a Si vacancy (V_Si) near the interface of SiO2 with the polar basal faces of 4H-SiC (4H-SiC(000-1)/SiO2, C face, interface 2, 1.3 Å inside the SiC, site coordination 4 C) was studied in HSE06 (remark: one site in one model; the defect moves or rebonds away from this site; this method missed its lab check), where its isotropic hyperfine constant a_iso for C-13 on the atom carrying the most spin, charge state +1 equals 111.7 MHz.